DFT results

scalar-relativistic r²SCAN gives an isolated pair of neutral Ti and Re atoms (lowest electronic state found, positive if the Re end is positive) a dipole moment (0.7 Å apart) of -1.41 D, a dipole moment (0.8 Å apart) of -1.85 D, a dipole moment (0.9 Å apart) of -2.10 D, a dipole moment (1 Å apart) of -2.64 D, a dipole moment (1.1 Å apart) of -3.24 D and a dipole moment (1.2 Å apart) of -3.68 D.